{"compound": "ScCoP", "space_group": "Pnma, orthorhombic", "system": "(001) slab, terminated by Sc over P", "method": "r2SCAN", "local magnetic moment of the topmost Co atoms [μB]": 1.50}
{"compound": "fluorite-type cobalt(II) fluoride", "system": "(110) slab, terminated by CoF₂ over CoF₂", "method": "r2SCAN+U", "local magnetic moment of the topmost Co atoms [μB]": 2.63}
{"compound": "BaNd₂CoS₅", "space_group": "I4/mcm, tetragonal", "system": "(102) slab, terminated by Nd over S", "method": "r2SCAN", "remark": "4f moments left out", "local magnetic moment of the topmost Co atoms [μB]": 2.26}
{"compound": "Sr2NiTeO6", "space_group": "Fm-3m", "system": "(110) surface, ending in 2 O over Sr2NiTeO2", "method": "r2SCAN+U", "local magnetic moment of the topmost Ni atoms [μB]": 1.60}